DFT results

With RPBE on rescaled r²SCAN geometries, we obtain for C trapped at a vacancy of P in hexagonal molybdenum monophosphide (P-6m2, no. 187) (remark: not checked against measurements) a log10 of the vacancy-to-host-atom ratio at which half of the carbon is trapped at 100 °C of -59.3, a log10 of the vacancy-to-host-atom ratio at which half of the carbon is trapped at 400 °C of -33.1 and a log10 of the vacancy-to-host-atom ratio at which half of the carbon is trapped at 800 °C of -20.9.